First-principles data

| compound | system | theory | remark | maximum backward pull on the departing fragment [eV/Å] | rise of the departing fragment at the maximum attractive force [Å] |
|---|---|---|---|---|---|
| fluorinated rutile GeO2(110), with 5.6 terminal F and 5.6 bridging F per nm² | recoil ejection of Ge from the surface, kick along the outward normal to the Ge atom, which has 4 Ge-O and 2 Ge-F bonds to the surface and lies 1.96 Å below the highest atom, 1.07 nm² cell at 0 K, one trajectory after a recoil of 17.16 eV, the departing fragment being the kicked atoms with any ligands that hung on them, less any that have broken away | r²SCAN molecular dynamics | - | 12.09 | 0.71 |
| fluorinated α-Al2O3(0001) slab with 15.3 nm⁻² bridging F | recoil ejection of AlF from the surface, kick along the outward normal to the group AlF as a whole with ligands that it shared with its neighbours, which has 3 Al-O, 2 Al-F and 1 F-Al bonds to the surface and whose Al lies 0.84 Å below the highest atom, 1.37 nm² cell at 0 K, one trajectory after a recoil of 7.416 eV, the departing fragment being the kicked atoms with any ligands that hung on them, less any that have broken away | r²SCAN molecular dynamics | may be off, as the trajectory didn't conserve energy well | 5.86 | 0.42 |